Computed values

ordered CsSn0.5Ge0.5Cl3 (Pm) | AM05 (remark: doubtful) | direction-averaged hole mass mh (harmonic mean) 1.341 m_e
ordered Cd0.25Zn0.75Te (Cm), 12 GPa | PBE+D3(BJ) | direction-averaged hole mass mh (harmonic mean) 0.215 m_e
calcium zinc phosphide CaZn2P2 (P-3m1), (0001) biaxial strain, ε = -1% | GGA-PBEsol | direction-averaged hole mass mh (harmonic mean) 0.218 m_e | E_strain 2.352 meV/atom | average in-plane stress (σxx + σyy)/2 (tensile > 0) -1.922 GPa
BaB2S4 (Cc), +1.2% biaxial strain in the (100) plane | RPBE (remark: doubtful) | direction-averaged hole mass mh (harmonic mean) 2.181 m_e